Computed values

Within scalar-relativistic r2SCAN, an isolated neutral Hf–Tl atom pair (unrestricted formalism, lowest electronic state obtained) is found to have a total spin squared ⟨S²⟩ at an interatomic distance of 1 Å of 3.76, a total spin squared ⟨S²⟩ at an interatomic distance of 1.1 Å of 8.76, a total spin squared ⟨S²⟩ at an interatomic distance of 1.2 Å of 8.76, a total spin squared ⟨S²⟩ at an interatomic distance of 1.3 Å of 8.76, a total spin squared ⟨S²⟩ at an interatomic distance of 1.4 Å of 8.76 and a total spin squared ⟨S²⟩ at an interatomic distance of 1.5 Å of 8.76.